First-principles data

| Compound | Symmetry | System | Method | Remark | Result |
|---|---|---|---|---|---|
| β-Si3N4(0001) with 6.0 NH2 and 6.0 NH per nm² | - | reaction N-H* + N-SiH2(NHtBu)* → (N)2SiH2* + tBuNH2 (later ligand exchange; following N-H* + SiH2(NHtBu)2 → N-SiH2(NHtBu)* + tBuNH2; the grafted Si is bonded to one NH of the surface), 1.50 nm² cell | r2SCAN+rVV10 | this method missed its lab check on barriers | energy barrier 2.05 eV; reverse barrier height with respect to the products in their adsorbed state 1.70 eV |
| the gas-phase dissociative electron attachment e⁻ + CrOF → CrO + F⁻ | - | - | CCSD(T)//ωB97X-D3(BJ) | not checked against measurements; some of this molecule's thresholds have a large triples correction | thermochemical threshold Eth(0 K) 2.49 eV |
| reaction Mo((CH3)3CN)2(HN(CH3)2)(N(CH3)2)(NH)* → Mo((CH3)3CN)2(N(CH3)2)(NH)* + HN(CH3)2* on Mo/N-terminated β-Mo2N(001) | - | - | harmonic transition-state theory on rev-vdW-DF2 | this method missed its lab check on barriers; the program warned about an electronic state | log10 of the reverse rate constant in s⁻¹ at 300 °C, per site at unit coverages -3.8 |
| a-C:H with 36 at.% H (modeled as C96H54) | - | one H2 molecule, at one cell's bottleneck, in a ring of 26 C atoms, centred 1.43 Å from the nearest atom of the undisturbed glass, closest contact H to H 1.68 Å, at the transition state | r2SCAN+rVV10 | the glass is a bond-switching model | harmonic vibrational frequency of the guest's highest mode with the glass atoms frozen 4380 cm-1; harmonic wavenumber ν̃ of the 2nd highest guest mode in a rigid glass matrix 900 cm-1; 3rd highest harmonic frequency of the guest (host atoms fixed) 610 cm-1; 4th largest harmonic wavenumber of the guest species with the host immobilized 570 cm-1; 5th largest harmonic wavenumber of the guest species with the host immobilized 210 cm-1 |
| S-substituted Σ5 (210)[001] STGB (Al site) of CsCl-type RuAl | - | with 0.84 solute atoms per square nanometre | r2SCAN + Landauer transport | this method missed its lab check on pure metals' clean boundaries; may not be converged | increase in resistance-area product over the clean boundary 0.25 fΩ m²; resistance-area product 2.06 fΩ m²; average electron reflection coefficient 73.3 %; Landauer conductance per unit area 0.3565 ×10¹⁵ S/m² |
| molybdenum (Mo) | Im-3m, cubic | Re on Mo's site at the 1/2⟨111⟩ screw dislocation, b = 1/2⟨111⟩, line direction ⟨111⟩, defect spacing of 8.1 Å along the line | DFT-PBEsol | - | distance between Re and its closest neighboring atom at the core 2.63 Å; Löwdin charge on Re at the dislocation core 0.15 e; distance of the lowest-energy site from the dislocation core centre 1.6 Å; percentage excess in Voronoi volume at its preferred site in the pristine core 3.3 % |
| [Fe(NH3)4(H2O)2]2+ (solvent: water) | - | octahedral geometry, quintet state | B3LYP-D4/C-PCM with no outer waters | a species may have a lower form | shortest bond length from Fe to ammonia 2.188 Å; longest bond length from Fe to ammonia 2.211 Å; distance between iron and the coordinated water oxygen 2.267 Å |
| the aqueous cleavage of the Zr-O bond of ZrF3-OZr(OH)3 (a cluster model of ZrO2) by HF | - | 3 further explicit waters, etchant at 1 mol/L, an alternative to the lowest path found, a path on which the metal first binds the new group | PBE0-D3(BJ)/SMD//B3LYP-D4 | this method missed its lab check; the metal has fewer neighbors than in many solids, so may react far more easily than its film; the metal may hold too few waters; ωB97M-V's barriers on metals are below measured ones; forms with a further bridge, which can be much lower, were left out | activation free energy at 25 °C (largest rise from the reactants or any earlier minimum) 50.6 kJ mol⁻¹ |
| CoAl-on-CoAl(110) atomic layer deposition (thermal, Al/Co-terminated substrate, Co(C5H7O2)3 → AlI3 → H2) | - | doses: 10 Pa for 2 s then 100 Pa for 10 s then 100 Pa for 10 s, with 5 s purges, acac: acetylacetonate | a mean-field microkinetic model on r2SCAN+rVV10//rev-vdW-DF2 (worse than guessing on published processes) | this model missed its lab check; the model has no sink for the precursor's carbon, so any that stays limits growth; the slab's lower magnetic state isn't used; no growth of CoAl, with solid Al2O3 favoured; that may be false, as this functional puts deposition too far uphill; not yet steady | net Al deposition per ALD cycle at 400 °C 0.0095 atoms/nm²; net Co deposition per ALD cycle at 400 °C 0.0094 atoms/nm² |
| amorphous InGaZnO4 with 6.9 OH groups per square nanometer | - | reaction O-H* + WF6 → O-WF5* + HF (first ligand exchange), 1.16 nm² surface cell | transition-state theory on r2SCAN+rVV10 | this method missed its lab check on barriers; a lower path may exist; one patch of a glass that a learned potential made; other bonds change too; the products lie above the transition state | log10 k (s⁻¹) for barrier crossing from the adsorbed state, 100 °C 7.9; log10 k (s⁻¹) for barrier crossing from the adsorbed state, 200 °C 9.0; log10 k (s⁻¹) for barrier crossing from the adsorbed state, 300 °C 9.7; log10 k (s⁻¹) for barrier crossing from the adsorbed state, 400 °C 10.2 |
| Si3H8* dissociation into SiH3SiHSiH3* and H* on the Si-terminated C49-TiSi2(021) surface (a < c < b) | - | - | optB88-vdW//rev-vdW-DF2 | the same calculation in rev-vdW-DF2 missed its lab check; further bonds break past the saddle | energy of the activated complex relative to the reactant in the gas phase -0.82 eV |
| gas-phase reaction BH2(SiH3) → BH(SiH3) + H | - | - | ωB97M-V//PBE0-D3(BJ) | not checked against measurements | bond dissociation enthalpy (BDE) at 298 K 425.7 kJ mol⁻¹; G(products) − G(reactants) at 298 K and 1 bar 392 kJ mol⁻¹; G(products) − G(reactants) at 500 K and 1 bar 368 kJ mol⁻¹; G(products) − G(reactants) at 700 K and 1 bar 342 kJ mol⁻¹ |